crystal  space group  system  experiment  theory  theoretical VBM–CBM gap [eV]
YSc3O6  R3  -  -  DFT-HSE06  6.16
C15H7N5Se  P21  -  -  r2SCAN+D4  0.71
CaIrO4  P2/c  -  -  DFT-HSE06  2.09
RuV2O5  C2/c  -  -  r2SCAN+U  0.00
Rb3K11(Se3)(PO4)4  P1  -  -  DFT-HSE06  2.12
Mg3ZrO5  P42/mmc  -  -  DFT-r2SCAN  0.00
Sc2Si3  Pmmn  no spin  -  r2SCAN+rVV10  0.00
Ni2WO6  P3  -  -  r2SCAN+U  1.50
BeIn2Al6SiN10  P1  -  -  DFT-HSE06  4.26
Fe5OsAl2  Immm  -  -  DFT-r2SCAN  0.00
Al2WTe4  P21/m  no spin  -  r2SCAN+rVV10  0.00
CdMn3S4  P3m1  -  -  DFT-HSE06  3.13
ScBP2  I-42d  -  -  DFT-HSE06  0.00
V5B2As  I4/mcm  -  -  DFT-PBEsol  0.00
La3ZrN4  C2/m  -  -  DFT-r2SCAN  0.00
Na4WSe4S  P-1  -  -  DFT-r2SCAN  1.30
KSbO2  C2/c  -  -  DFT-HSE06  2.83
Ga2SiN3  P-3m1  -  -  DFT-r2SCAN  1.98
CuNbO3  R3c  -  CuNbO3 (monoclinic, C2/m): band gap 2.0 eV  r2SCANh  1.64
MoB2O6  Cm  -  -  DFT-HSE06  3.37
BaCu2Si2O7  Pnma  -  -  DFT-HSE06  4.23
Co3Si  P63/mmc  -  Co3Si (phase not stated): band gap 0 eV (metallic, no gap)  DFT-r2SCAN  0.00
YMn2P2  I4/mmm  -  -  r2SCAN+rVV10  0.00
Co2NiCu3As3  P4/nmm  -  -  r2SCAN+rVV10  0.00